Calculated properties

r²SCAN+rVV10 run on ScTeI7 in P63/mmc finished: maximum local magnetic moment = 0.13 Bohr magnetons, saturation magnetization = 0.02 T, absolute value of the spin polarization at E_F = 49 %, energy of the lowest non-ferromagnetic order relative to the ferromagnetic state = 6 meV per magnetic atom
r²SCAN+U run on Li3CoMnAlMo2O8 in C222 finished: maximum local magnetic moment = 4.16 Bohr magnetons, saturation magnetization = 0.00 T, energy of the lowest non-ferromagnetic order relative to the ferromagnetic state = -135 meV per magnetic atom
DFT (r2SCAN) run on Ti3Si in Pm-3n (remark: the magnetic order is undecided) finished: maximum local magnetic moment = 0.48 Bohr magnetons, saturation magnetization = 0.00 T, absolute value of the spin polarization at E_F = 0.00 %, energy of the lowest non-ferromagnetic order relative to the ferromagnetic state = -3 meV per magnetic atom
HSE06+D3 run on SnNbF₆ in C2/m finished: maximum local magnetic moment = 0.53 Bohr magnetons, saturation magnetization = 0.00 T, energy of the lowest non-ferromagnetic order relative to the ferromagnetic state = -4 meV per magnetic atom
DFT (r2SCAN) run on CrGe3 in Pmma (remark: the magnetic order is undecided) finished: maximum local magnetic moment = 2.18 Bohr magnetons, saturation magnetization = 0.00 T, absolute value of the spin polarization at E_F = 0.00 %, energy of the lowest non-ferromagnetic order relative to the ferromagnetic state = -5 meV per magnetic atom
r²SCAN+U run on erbium manganite (ErMnO₃) in R3 (remark: 4f moments left out) finished: maximum local magnetic moment = 3.87 Bohr magnetons, saturation magnetization = 0.81 T, energy of the lowest non-ferromagnetic order relative to the ferromagnetic state = 65.7 meV per magnetic atom
DFT (r2SCAN) run on Ba5CAs2 in P-1 (remark: the magnetic order is undecided) finished: maximum local magnetic moment = 0.07 Bohr magnetons, saturation magnetization = 0.00 T, absolute value of the spin polarization at E_F = 0.00 %
DFT (r2SCAN) run on Fe₃Ni₂₄AlSi₄ in Pm3̄m finished: maximum local magnetic moment = 3.22 Bohr magnetons, saturation magnetization = 0.66 T, absolute value of the spin polarization at E_F = 60 %, energy of the lowest non-ferromagnetic order relative to the ferromagnetic state = 40 meV per magnetic atom